r2SCAN meta-GGA gives FMgO₅PTi (P2₁2₁2₁, #19) a theoretical density of 3.50 g/cm3, a decomposition energy (negative if stable) of 71 meV/atom and an atomization energy per atom of 5.77 eV atom⁻¹. HSE06 hybrid DFT predicts that GeH₃K (R3m, #160) has a theoretical direct gap Eg^dir of 3.85 eV. r²SCAN+rVV10 gives Br₂Cl₂Se (P2/c, #13) a volume of 29 Å³ per atom. r2SCAN meta-GGA predicts that SSeZr (F4̄3m, #216) has a magnetic moment of 0.0 μB per atom. GW (G₀W₀@r²SCAN) gives HgMo₃Se₄Te₂ (P6̄m2, #187) (start: r²SCAN) a theoretical VBM–CBM gap of 0.9 eV. r2SCAN meta-GGA predicts that Be₂F₅Rb (C2, #5) (gap: HSE06, wavelength: 589, thickness: 500) has a theoretical Kane energy at the minimum direct band gap of 0.74 eV. Experiment gives KF (Fm-3m) a band gap of 10.72 eV (NaCl structure). r²SCAN+rVV10 predicts that KF (Fm-3m) has a theoretical direct gap Eg^dir of 6.92 eV. HSE06 hybrid DFT predicts that CO₆Pb₂Se (R3m, #160) has a theoretical VBM–CBM gap of 4.5 eV. r²SCAN+rVV10 gives MgMn2As2 (P-3m1) a theoretical density of 4.90 g/cm3 and an atomization energy per atom of 3.52 eV atom⁻¹. r²SCAN+rVV10 gives F₂OSi (P2₁2₁2₁, #19) a theoretical density of 2.71 g/cm3 and an atomization energy per atom of 5.65 eV atom⁻¹. r²SCAN+rVV10 gives Hf2ZrN3I3 (Pmmn) (remark: or more) a largest principal value of the conduction-band effective mass tensor of 50 mₑ. a learned potential, on a structure that the potential relaxed and DFT didn't gives IrLi₂P (R3m, #160) a mean atomic volume of the structure optimised with a machine-learned potential and not with DFT of 13.88 Å³ per atom, a MLIP formation energy (MLIP-relaxed structure, no DFT relaxation) of -0.506 eV atom⁻¹ and a ML-potential decomposition energy (negative if stable, structure relaxed by the potential and not by DFT) of 162 meV/atom.